Calculated properties

GGA-PBE gives alpha-NaS (ε_[11-20] = +1%, uniaxial) a hole effective mass (harmonic mean over directions) of 1.013 m₀. GGA-PBEsol predicts that W₂MoO₉ (P-3m1) (biaxial ε∥ = -1.2%, (11-20) plane) (remark: doubtful: the gap is so narrow that the bands may be inverted) has a hole effective mass (harmonic mean over directions) of 1.677 m₀. r²SCAN gives CaSrZr₂O₆ (Cmmm) a hole effective mass (harmonic mean over directions) of 1.271 m₀. GGA-PBEsol predicts that K4CdP2 (R-3m) (-0.8% uniaxial strain along [11-20]) (remark: doubtful) has a hole effective mass (harmonic mean over directions) of 2.249 m₀.